Simulation summary

molybdenum silicide (MoSi2) (I4/mmm), dissolved Na, chemical-potential range limited by precipitation of the pure elements or by vacancies forming spontaneously, without other compounds as competing phases
functional: DFT (r2SCAN)
remark: not checked against measurements; may not be converged with the cell's size; this route is in doubt
activation energy for interstitial diffusion at equilibrium under Mo-rich conditions, referenced to the most stable site: 6.81 eV
activation energy for interstitial diffusion at equilibrium under Si-rich conditions, referenced to the most stable site: 6.11 eV

titanium silicide (TiSi2) (Fddd), dissolved Mg, chemical-potential range limited by precipitation of the pure elements or by vacancies forming spontaneously, without other compounds as competing phases
functional: PBEsol on r2SCAN geometries
remark: not checked against measurements; a lower, disordered structure isn't counted; this route is in doubt
activation energy for interstitial diffusion at equilibrium under Ti-rich conditions, referenced to the most stable site: 3.64 eV
activation energy for interstitial diffusion at equilibrium under Si-rich conditions, referenced to the most stable site: 3.48 eV

nickel silicide (NiSi) (Pnma), dissolved Li, chemical-potential range limited by precipitation of the pure elements or by vacancies forming spontaneously, without other compounds as competing phases
functional: RPBE on r2SCAN geometries
remark: not checked against measurements
activation energy for interstitial diffusion at equilibrium under Ni-rich conditions, referenced to the most stable site: 3.22 eV
activation energy for interstitial diffusion at equilibrium under Si-rich conditions, referenced to the most stable site: 2.29 eV

titanium boride (TiB2) (P6/mmm), dissolved Co, chemical-potential range limited by precipitation of the pure elements or by vacancies forming spontaneously, without other compounds as competing phases
functional: RPBE on r2SCAN geometries
remark: not checked against measurements; may not be converged with the cell's size; this route is in doubt
activation energy for interstitial diffusion at equilibrium under Ti-rich conditions, referenced to the most stable site: 5.00 eV
activation energy for interstitial diffusion at equilibrium under B-rich conditions, referenced to the most stable site: 6.09 eV

titanium nitride (Ti2N) (P42/mnm), dissolved Sn, chemical-potential range limited by precipitation of the pure elements or by vacancies forming spontaneously, without other compounds as competing phases
functional: RPBE on r2SCAN geometries
remark: not checked against measurements
activation energy for interstitial diffusion at equilibrium under Ti-rich conditions, referenced to the most stable site: 2.93 eV
activation energy for interstitial diffusion at equilibrium under N-rich conditions, referenced to the most stable site: 4.71 eV

ZrN (Fm-3m), dissolved Pt, rich limits set by the pure elements or spontaneous vacancies, ignoring other compounds
functional: DFT (r2SCAN)
remark: not checked against measurements
activation energy for interstitial diffusion at equilibrium under Zr-rich conditions, referenced to the most stable site: 7.81 eV
activation energy for interstitial diffusion at equilibrium under N-rich conditions, referenced to the most stable site: 7.41 eV

tantalum nitride (Ta2N) (P-31m), dissolved Mo, chemical-potential range limited by precipitation of the pure elements or by vacancies forming spontaneously, without other compounds as competing phases
functional: RPBE on r2SCAN geometries
remark: not checked against measurements; a lower, disordered structure isn't counted; this route is in doubt
activation energy for interstitial diffusion at equilibrium under Ta-rich conditions, referenced to the most stable site: 7.86 eV
activation energy for interstitial diffusion at equilibrium under N-rich conditions, referenced to the most stable site: 9.03 eV

Nb2N (P-31m), dissolved Ni, rich limits set by the pure elements or spontaneous vacancies, ignoring other compounds
functional: RPBE on r2SCAN geometries
remark: not checked against measurements
activation energy for interstitial diffusion at equilibrium under Nb-rich conditions, referenced to the most stable site: 2.40 eV
activation energy for interstitial diffusion at equilibrium under N-rich conditions, referenced to the most stable site: 3.62 eV

Ti5Si3 (P63/mcm), dissolved Zn, rich limits set by the pure elements or spontaneous vacancies, ignoring other compounds
functional: RPBE on r2SCAN geometries
remark: not checked against measurements
activation energy for interstitial diffusion at equilibrium under Ti-rich conditions, referenced to the most stable site: 2.52 eV
activation energy for interstitial diffusion at equilibrium under Si-rich conditions, referenced to the most stable site: 1.78 eV

hafnium nitride (HfN) (Fm-3m), dissolved Au, chemical-potential range limited by precipitation of the pure elements or by vacancies forming spontaneously, without other compounds as competing phases
functional: DFT (r2SCAN)
remark: not checked against measurements
activation energy for interstitial diffusion at equilibrium under Hf-rich conditions, referenced to the most stable site: 8.56 eV
activation energy for interstitial diffusion at equilibrium under N-rich conditions, referenced to the most stable site: 8.71 eV

zirconium boride (ZrB2) (P6/mmm), dissolved Mo, chemical-potential range limited by precipitation of the pure elements or by vacancies forming spontaneously, without other compounds as competing phases
functional: PBEsol on r2SCAN geometries
remark: not checked against measurements; may not be converged with the cell's size; this route is in doubt
activation energy for interstitial diffusion at equilibrium under Zr-rich conditions, referenced to the most stable site: 11.39 eV
activation energy for interstitial diffusion at equilibrium under B-rich conditions, referenced to the most stable site: 14.63 eV

molybdenum nitride (Mo2N) (I41/amd), dissolved Ti, chemical-potential range limited by precipitation of the pure elements or by vacancies forming spontaneously, without other compounds as competing phases
functional: PBEsol on r2SCAN geometries
remark: not checked against measurements; the host's order may not be its lowest; the perfect host can distort, which makes this less sure; a lower, rearranged form of the interstitial may be missing; this route is in doubt
activation energy for interstitial diffusion at equilibrium under Mo-rich conditions, referenced to the most stable site: 7.51 eV
activation energy for interstitial diffusion at equilibrium under N-rich conditions, referenced to the most stable site: 7.81 eV

tungsten silicide (WSi2) (I4/mmm), dissolved Ru, chemical-potential range limited by precipitation of the pure elements or by vacancies forming spontaneously, without other compounds as competing phases
functional: DFT (r2SCAN)
remark: not checked against measurements; may not be converged with the cell's size; this route is in doubt
activation energy for interstitial diffusion at equilibrium under W-rich conditions, referenced to the most stable site: 7.89 eV
activation energy for interstitial diffusion at equilibrium under Si-rich conditions, referenced to the most stable site: 8.82 eV

tantalum carbide (TaC) (Fm-3m), dissolved Mo, chemical-potential range limited by precipitation of the pure elements or by vacancies forming spontaneously, without other compounds as competing phases
functional: DFT (r2SCAN)
remark: not checked against measurements
activation energy for interstitial diffusion at equilibrium under Ta-rich conditions, referenced to the most stable site: 10.57 eV
activation energy for interstitial diffusion at equilibrium under C-rich conditions, referenced to the most stable site: 11.20 eV

W2C (P-31m), dissolved Cu, rich limits set by the pure elements or spontaneous vacancies, ignoring other compounds
functional: RPBE on r2SCAN geometries
remark: not checked against measurements
activation energy for interstitial diffusion at equilibrium under W-rich conditions, referenced to the most stable site: 4.12 eV
activation energy for interstitial diffusion at equilibrium under C-rich conditions, referenced to the most stable site: 4.17 eV

cobalt silicide (CoSi2) (Fm-3m), dissolved Ta, chemical-potential range limited by precipitation of the pure elements or by vacancies forming spontaneously, without other compounds as competing phases
functional: PBEsol on r2SCAN geometries
remark: not checked against measurements
activation energy for interstitial diffusion at equilibrium under Co-rich conditions, referenced to the most stable site: 3.23 eV
activation energy for interstitial diffusion at equilibrium under Si-rich conditions, referenced to the most stable site: 2.85 eV